According to DFT (r2SCAN), the sulfur-tungsten pair (S_O–W_Hf) in baddeleyite-type HfO2 (energetically preferred configuration in each charge state) (remark: the supercell may bias an open shell's anisotropy; not checked against measurements) has a formation energy sensitivity to equibiaxial tensile strain in the (001) plane for the defect with charge 0, ∂E_form/∂ε of -235 meV/% and a slope of defect formation energy vs. axial tensile strain, uniaxial stress in the [100] direction, q = 0 of -14 meV/%.

According to RPBE on rescaled rev-vdW-DF2 geometries, outward F diffusion at Mo(111) (5.8 at./nm² of adsorbed F (3 per simulation cell), weakest-bound atom migrating from the deeper (2.15–4.3 Å) to the shallower (≤ 2.15 Å) subsurface region, most stable site in each, others as surface spectators) (remark: not checked against measurements) has an overall activation barrier Ea (not ZPE-corrected) of 0.30 eV.

According to HSE06 on r²SCAN geometries, a Ga atom (bonded to 4 O; 3.50 Å from the defect) at an O vacancy (charge +2; the missing O was bonded to 3 Ga; nearest metals Ga at 1.8 Å, Ga at 1.9 Å, Ga at 3.3 Å, Ga at 3.5 Å and Ga at 3.6 Å) in a-In-Ga-O (cation ratio In:Ga = 1:5) (remark: such values missed their lab check; a learned potential made the glass; includes a lasting rearrangement of the glass) has a C_Q (e²qQ/h) of ⁷¹Ga of 27.2 MHz.

At the r²SCAN+rVV10 level, a single Hf adatom on the Os(0001) surface shows a shortest distance to an Os atom at the most stable adsorption site of 2.55 angstrom, a Δz from the clean surface's topmost atom, at the most stable binding site of 1.98 angstrom, a Bader charge at the preferred adsorption site of 1.29 e, an adatom spin moment magnitude (Hirshfeld) at the preferred adsorption site of 0.00 μ_B and an E(hcp) − E(fcc) of -0.361 eV.

According to TASK, O-site C with added H close to the a-Al2O3/a-InGaZnO4 interface (at a depth of 3.5 Å in amorphous InGaZnO4 from interface 2) (remark: one site in one model; the passivant doesn't stay bonded at the defect; includes a wider rearrangement of the stack; an unsure charge correction; the same calculation in HSE06 missed its lab check) has a thermodynamic transition level ε(+7/+5) relative to the valence band maximum of amorphous InGaZnO4 of 1.34 eV.

According to TASK, substitutional Sb on the Si site near the Si(001) surface covered with Si4O5N2 (z = 1.2 Å into a-Si4O5N2 (z = 0 at interface 2), bonding neighbors: 1 N, 3 O) (remark: one site in one model; not converged with the cell's size; the same calculation in HSE06 missed its lab check) has an ε(+1/0) − E_VBM, Si of 0.64 eV and an ε(0/-1) − E_VBM, Si of 0.65 eV.

At the DFT (r2SCAN) level, a hydrogen interstitial defect (H_i) in cubic Sc2O3 (Ia-3) (total magnetization (μB): 0 for q = +1, 1 for q = 0) (remark: one charge is never the lowest (negative U); from an extrapolated curve; such values missed their lab check) shows a Franck–Condon shift dFC in charge state 0, from the geometry of charge state +1 of 3.18 eV.

According to DFT (r2SCAN), a Ga atom (with a share of the trapped electrons; neighbours O at 1.84, 1.87 and 1.87 Å; nearest metal In at 2.60 Å; 3.5 Å from the defect) at an O vacancy holding one H (charge -1; as H on metal; the missing O was bonded to 4 In; nearest metals In at 2.2 Å, In at 2.3 Å, In at 2.5 Å, In at 2.6 Å and Ga at 3.5 Å) in In-Ga-Zn oxide (amorphous, 3:1:1 metal atomic ratio) (remark: such values missed their lab check; a learned potential made the glass; it may ionize in a larger cell; metals trap two of the electrons, and in HSE06 such forms are almost never as stable as charge +1; the sign means little, as η is near 1) has a C_Q (e²qQ/h) of ⁷¹Ga of -17.4 MHz and an asymmetry parameter of the nuclear quadrupole interaction of 0.98.

According to r²SCAN + transition-state theory with a kT/h prefactor, an N vacancy close to the Si3N4/Al0.25Ga0.75N interface for the two polar orientations of Al0.25Ga0.75N (1.8 Å into the amorphous Si3N4 from interface 2, the N face, (000-1), of Al0.25Ga0.75N against Si3N4, total charge +2, reaction: H in the N vacancy → the vacancy + H on a nearby anion) (remark: one path at one site in one model; not checked against measurements) has a log₁₀ of the forward reaction rate (s⁻¹) including zero-point energy at 125 °C of -24.9, a log₁₀ of the forward reaction rate (s⁻¹) including zero-point energy at 400 °C of -9.2, a log10(k_rev/s⁻¹) with zero-point energy correction at 125 °C of -0.5 and a log10(k_rev/s⁻¹) with zero-point energy correction at 400 °C of 5.2.

According to rev-vdW-DF2//r²SCAN+rVV10, the reaction O-H* + ZrCp(NMe2)3 → O-Zr(C5H5)(NMe2)2* + HNMe2 (first ligand exchange) on a-InGaZnO4 at a surface coverage of 6.9 OH/nm² (simulation box cross-sectional area: 1.16 nm2) (remark: r2SCAN+rVV10 missed its lab check on barriers; a barrierless path may exist; a higher saddle may lie on the way; one patch of a glass that a learned potential made) has a forward barrier from the adsorbed state of 1.08 eV, an energy of the transition state with respect to the infinitely separated reactants of -1.18 eV, a reverse barrier from the adsorbed products of 0.69 eV and an overall Ea (max. rise from any state to a later state, incl. desorption) of 1.08 eV.

At the DFT (r2SCAN) level, O-site N with added H close to the a-Al2O3/a-InGaZn4O7 interface (at a depth of 6.4 Å in amorphous InGaZn4O7 from interface 1) (remark: one site in one model; the glass itself may hold the carrier; includes a wider rearrangement of the stack; an unsure charge correction; the same calculation in HSE06 missed its lab check) shows a thermodynamic transition level ε(+6/+5) relative to the valence band maximum of amorphous InGaZn4O7 of 0.29 eV and a thermodynamic transition level ε(+6/+3) relative to the valence band maximum of amorphous InGaZn4O7 of 0.25 eV.

According to DFT (r2SCAN), a Ga atom (bonded to 4 O; 2.85 Å from the defect) at an O vacancy holding one H (charge +1; as H on metal; the missing O was bonded to 3 Ga; nearest metals Ga at 1.7 Å, Ga at 1.9 Å, Ga at 2.8 Å, Ga at 2.9 Å and Ga at 3.2 Å) in amorphous Ga2O3 (remark: not checked against measurements; a learned potential made the glass; without the cell's charged background, about 0.2 eV higher per unit of positive charge; with the core hole its sign may differ) has an initial-state Ga 1s core-level binding energy shift relative to the Ga average in the defect-free film of 0.71 eV and a Ga 1s binding energy shift without final-state effects, relative to the same atom in the absence of the defect of 0.76 eV.